Computed values

According to DD-RSH-CAM, Ca2GeO4 (#40) has a theoretical smallest direct gap of 6.895 eV.
According to HISS+SOC, Mg2AgF5 (Cmcm) (-2% biaxial strain in the (001) plane) has a theoretical smallest direct gap of 5.280 eV, an E(ε) − E(0) of 4.343 meV per atom and a ⟨σ_∥⟩ (tension positive) of -2.812 GPa.
According to DFT-LDA, C16H4Cl4N4 (#2) (under biaxial strain of +1% in the (010) plane) has a theoretical smallest direct gap of 1.536 eV.
At the optB88-vdW level, Bi2WO6 (#12) (uniaxial ε_[010] = -4.5%, ε_⊥ = 0) shows a theoretical smallest direct gap of 2.230 eV.